Formula & Case & Functional & Remark & Adsorption energy, negative when adsorption is favourable [eV] \\
\hline
CHF3 adsorbed on the amorphous SiO2 surface carrying 4.1 OH per square nanometre & undissociated, 0.69 molecules/nm² & RPBE-D3//r²SCAN+rVV10 & the same calculation in r2SCAN+rVV10 missed its lab check; one small patch, and a learned potential made the glass; the surface is metastable, as it has a lower form & -0.30 \\